{"compound": "triclinic C₄H₈N₂O₂Se", "space_group": "P1̄, no. 2", "system": "uniaxial [010] strain of -3%", "method": "PET-MAD-S 1.6+D3(BJ) (machine-learned potential)", "volume [Å³/atom]": 9.6}